First-principles data

RPBE on rescaled r²SCAN geometries gives a free-standing 0.45 nm diameter [2-1-10] nanowire of Re (P63/mmc) (3 atoms per repeat, 300 K, current along the wire) (remark: not checked against measurements; functionals differ widely on its moments) a ballistic Landauer conductance of 4.02 G₀, a ballistic conductance per unit cross-sectional area of 1.91 ×10¹⁵ S/m², a per-area ballistic conductance ratio (G/A)/(G/A)_bulk of 1.74 and a ratio of electrical conductivity to that of the bulk for a common constant relaxation time of 1.46.
HSE06 ΔSCF on r²SCAN geometries gives an O atom (neighbours Ga at 1.80 Å (which has 4 O), Ga at 1.84 Å (4 O), Ga at 2.10 Å (5 O); 2.5 Å from the defect) at an O vacancy (charge 0; the missing O was bonded to 4 Ga; nearest metals Ga at 1.2 Å, Ga at 1.7 Å, Ga at 2.2 Å, Ga at 2.5 Å and Ga at 3.5 Å) in amorphous Ga2O3 (remark: not checked against measurements; a learned potential made the glass) a XPS chemical shift ΔEb of the O 1s level relative to its mean in the defect-free film of -0.10 eV.
HSE06 gives interstitial Pd (Pd_i) diffusion in zincite (zinc(II) oxide) (path: the lowest for long-range travel, charge 0) (remark: not checked against measurements) a migration energy ΔEm of 0.88 eV.
rev-vdW-DF2 gives the band of the symmetric N-H stretch of NH2 bonded to Si (one mode per cell) at the reacting site after the step N-H* + HfCl4 → N-HfCl3* + HCl on β-Si3N4(0001) with 6.0 NH2 and 6.0 NH per nm² (1.5 nm² cell) (remark: such values missed their lab check in r2SCAN+rVV10; the product may have lower forms) a vibrational frequency in the harmonic approximation of 3437 cm⁻¹.
rev-vdW-DF2 gives an ordered monolayer of the alkene C10H20 (Ge-H* + R-CH=CH2 → Ge-CH2CH2R*, R = octyl) on Ge(111), with one H on each top Ge atom (4.81 molecules per nm², 2 per cell) (remark: this kind of calculation missed its lab check; such tilts were far too large) a mean polar angle of the tail axes w.r.t. the surface normal of 35 °.
ωB97X-V predicts that the saddle point for the gas-phase MoBr4 + Al(CH3)3 → Mo(CH3)Br3 + Al(CH3)2Br ligand-exchange reaction (triplet pathway, step 2 of 2) has an absolute value of the imaginary frequency of 58 cm⁻¹, a Mo···Al separation in the additional bonding contact between the reactants of 2.92 Å, a Mo-Al Mayer bond order (extra bond between the reactants) of 0.14, an overall charge on the first reactant's atoms by Hirshfeld (stockholder) partitioning of -0.09 e and an integrated spin density on the atoms of reactant 1 of 1.96.
r²SCAN+rVV10 gives the reaction Si-CH3 + H2S → Si-SH + CH4 of one molecule with one Si-CH3 bond in hydrogenated a-SiC containing 42 atom % H (Si40C44H60 supercell) (at one 1.87 Å bond picked for a low transition state, with the attacked Si bonded to 1 H and 3 C, and the leaving C to 3 H and 1 Si at angles of 107°, 112° and 114° to the bond, before the molecule comes) (remark: the glass is a bond-switching model) a Bader charge on Si at the site of attack of 2.70 e and an atoms-in-molecules (AIM) net charge of the leaving carbon of -0.74 e.
r²SCAN+rVV10 gives the band of the rock of NH2 bonded to Hf (the lower in wavenumber of 2 such; 2 modes per cell) at the reacting site before the step N-H* + N-Hf(NH2)3* → (N)2Hf(NH2)2* + NH3 (earlier: HfCl4 binds at N-H and loses Cl as HCl, then NH3 replaces the grafted group's Cl with NH2, releasing HCl (three times)) on AlN(10-10) passivated with one NH2 group on every outermost Al and one H atom on every outermost N (cell area 0.9 nm²) (remark: less sure, as it couples to atoms that were held) a harmonic wavenumber of the lowest mode in the band of 494 cm⁻¹, a maximum harmonic wavenumber among the band's modes of 507 cm⁻¹, a harmonic wavenumber ν̃ probed by a surface-normal electric field of 507 cm⁻¹ and a harmonic wavenumber for an electric field parallel to the surface of 502 cm⁻¹.
ωB97M-V//ωB97X-D3(BJ) predicts that the metathesis reaction VCl4 + SiH(CH3)3 → VHCl3 + SiCl(CH3)3 in the gas phase (remark: not checked against measurements) has an activation enthalpy at 298 K relative to the separated reactants on the doublet surface of 72.2 kJ/mol.
r²SCAN+rVV10 predicts that a bilayer of HfSSe (Se-Hf-S from the bottom) on HfSe2 in AbC BcA stacking (sites lettered from the bottom, anions in capitals, strained to a common lattice) (remark: not checked against measurements) has a computed E_gap of 0.7 eV.
B3LYP-D4/C-PCM with no outer waters predicts that [Ba(C2O4)(OH)(H2O)6]⁻ in aqueous solution (distorted dodecahedral, singlet, ligand bound by 1 carboxyl O; ligand, in any protonation state: oxalate) has a distance from the Ba center to the coordinated carboxyl oxygen of 2.761 Å, a Ba–OOH distance of 2.647 Å, a min. Ba–water bond length of 2.786 Å and a Ba–H2O bond length (max) of 2.986 Å.
r²SCAN gives AlAs (F-43m) (in compression along [110], other stresses relaxed) a transverse strain along [001] at 12% compressive strain of 4.8 %.